Compound, Space group, Case, Theory, Remark, Result
orthorhombic CaTiO3, Pnma, Li on Ca's site, HSE, "By its imaginary polar vibration the perfect crystal would distort at 0 K, and these numbers are for the undistorted form", (+2/+1) CTL above the VBM 0.84 eV; (+2/+1) CTL below the CBM 3.09 eV; (+1/−1) CTL above the VBM 0.95 eV; (+1/−1) CTL below the CBM 2.98 eV
Ge(SeO3)2, "P2_1/c, No. 14", "F dopant on an O site, crystallographic site 4e, x/a = 0.29, y/b = 0.71, z/c = 0.59", DD-RSH-CAM, -, (+1/0) CTL above the VBM 3.69 eV; (+1/0) CTL below the CBM 4.11 eV; (0/−1) CTL above the VBM 5.46 eV; (0/−1) CTL below the CBM 2.34 eV
quartz (silica), "P3_221, No. 154", complex of a C dopant on an O site and Na in an interstitial position, HSE, -, (0/−1) CTL above the VBM 4.34 eV; (0/−1) CTL below the CBM 3.45 eV
La2S3, Pnma, "P on S's site, site 4c at 0.15 0.25 0.78", HSE, -, (+3/+1) CTL above the VBM 0.59 eV; (+3/+1) CTL below the CBM 1.14 eV
ordered Cd0.875Zn0.125Te, "F-43m, No. 216", "Te-on-Cd antisite, Wyckoff position 4a (0, 0, 0)", r2SCAN+rVV10 with HSE06 band edges, further charges may be stable, (+2/+1) CTL above the VBM 0.15 eV; (+2/+1) CTL below the CBM 1.45 eV; (+1/0) CTL above the VBM 0.57 eV; (+1/0) CTL below the CBM 1.04 eV
wurtzite gallium nitride, -, complex of an As dopant on a N site and a Li dopant on a Ga site, r²SCAN, As_N–Li_Ga can rearrange into a lower defect, (+1/0) CTL above the VBM 0.44 eV; (0/−1) CTL above the VBM 0.86 eV; (−1/−2) CTL above the VBM 1.69 eV
CdInPSe, "R3m, No. 160", Cd-on-In antisite, HSE, -, (0/−1) CTL above the VBM 0.05 eV; (0/−1) CTL below the CBM 1.31 eV
Tm4O4(BO3)Cl, "P2_1/c, No. 14", B vacancy, HSE, 4f levels left out, (+2/+1) CTL above the VBM 0.40 eV; (+2/+1) CTL below the CBM 6.14 eV; (+1/0) CTL above the VBM 1.57 eV; (+1/0) CTL below the CBM 4.96 eV; (0/−1) CTL above the VBM 2.08 eV; (0/−1) CTL below the CBM 4.46 eV
SrMgP3O2N5, "P2_1/c, No. 14", Sr vacancy, r2SCAN with HSE06 band edges, -, (−1/−2) CTL above the VBM 1.55 eV; (−1/−2) CTL below the CBM 4.07 eV
Ag2Ga2Te3Se, C2, Mg on Ga's site, HSE, -, (0/−1) CTL above the VBM 0.03 eV; (0/−1) CTL below the CBM 1.23 eV
ordered W0.5Mo0.5S2, "Amm2, No. 38", "N dopant on a S site, crystallographic site 4e, x/a = 0.5, y/b = 0.12, z/c = 0.83", r2SCAN+rVV10 with HSE06 band edges, -, (0/−1) CTL above the VBM 0.10 eV; (0/−1) CTL below the CBM 1.43 eV
tetragonal strontium hafnate, -, Li dopant on a Sr site, r2SCAN with HSE06 band edges, "The perfect crystal gains by a distortion that a defect or a carrier set off in another calculation, so it is probably unstable at 0 K, and these numbers are for the undistorted form", (0/−1) CTL above the VBM 0.95 eV; (0/−1) CTL below the CBM 4.77 eV
yttrium indium oxide (YInO3), "P6_3cm, No. 185", H in an interstitial position, r2SCAN with HSE06 band edges, -, (+1/−1) CTL above the VBM 3.29 eV; (+1/−1) CTL below the CBM 0.27 eV
baddeleyite-type hafnium oxide, -, complex of a C dopant on an O site and a Si dopant on a Hf site, PBE0, C_O–Si_Hf(+6) has rearranged away from the named sites; C_O–Si_Hf(+6) may not be converged, (+6/+4) CTL above the VBM 2.26 eV
DyMoO4Cl, C2/m, Mn on Mo's site, HSE, further charges may be stable; 4f levels left out, (+1/0) CTL above the VBM 0.21 eV; (+1/0) CTL below the CBM 3.59 eV; (0/−1) CTL above the VBM 1.13 eV; (0/−1) CTL below the CBM 2.67 eV; (−1/−2) CTL above the VBM 2.95 eV; (−1/−2) CTL below the CBM 0.85 eV
antiperovskite Sr3SnO, Pm-3m, interstitial Sr, HSE, further charges may be stable, (+2/+1) CTL above the VBM 0.16 eV; (+2/+1) CTL below the CBM 0.00 eV; (+1/0) CTL above the VBM 0.16 eV; (+1/0) CTL below the CBM 0.00 eV
GeSb4S7, "P2_1/m, No. 11", native S interstitial, r2SCAN+rVV10 with HSE06 band edges, further charges may be stable, (+2/0) CTL above the VBM 0.51 eV; (+2/0) CTL below the CBM 1.12 eV; (0/−2) CTL above the VBM 0.95 eV; (0/−2) CTL below the CBM 0.68 eV
La3AgO6, "P2/m, No. 10", "Ag-on-La antisite, Wyckoff 2n, x = 0.39, y = 0.5, z = 0.23", r2SCAN with HSE06 band edges, further charges may be stable, (0/−1) CTL above the VBM 2.07 eV; (0/−1) CTL below the CBM 0.40 eV
ZnBe3Se4, "P-43m, No. 215", F dopant on a Se site, r2SCAN with HSE06 band edges, -, (+1/−1) CTL above the VBM 2.19 eV; (+1/−1) CTL below the CBM 1.37 eV
indium monoxide (InO), "I4/mmm, No. 139", C dopant on an O site, HSE, -, (+4/+3) CTL above the VBM 0.09 eV; (+4/+3) CTL below the CBM 1.54 eV; (+3/+2) CTL above the VBM 0.09 eV; (+3/+2) CTL below the CBM 1.54 eV; (+2/−1) CTL above the VBM 1.24 eV; (+2/−1) CTL below the CBM 0.39 eV
Dy3AgGeS7, P63, Fe on Dy's site, DD-RSH-CAM, 4f levels left out, (+2/0) CTL above the VBM 0.35 eV; (+2/0) CTL below the CBM 2.80 eV; (0/−1) CTL above the VBM 0.60 eV; (0/−1) CTL below the CBM 2.55 eV
lithium orthoantimonate (Li3SbO4), "P2/c, No. 13", native O interstitial, r2SCAN with HSE06 band edges, further charges may be stable, (+1/0) CTL above the VBM 1.91 eV; (+1/0) CTL below the CBM 3.24 eV; (0/−2) CTL above the VBM 4.12 eV; (0/−2) CTL below the CBM 1.03 eV
ZrSiO4, I41/amd, interstitial Zr, r2SCAN with HSE06 band edges, -, (+4/+3) CTL above the VBM 2.77 eV; (+4/+3) CTL below the CBM 3.67 eV; (+3/+2) CTL above the VBM 3.67 eV; (+3/+2) CTL below the CBM 2.77 eV; (+2/+1) CTL above the VBM 4.65 eV; (+2/+1) CTL below the CBM 1.79 eV
cadmium silicon phosphide (CdSiP2), "I-42d, No. 122", Si vacancy, r2SCAN with HSE06 band edges, -, (+2/0) CTL above the VBM 0.64 eV; (+2/0) CTL below the CBM 1.38 eV; (−3/−4) CTL above the VBM 1.81 eV; (−3/−4) CTL below the CBM 0.20 eV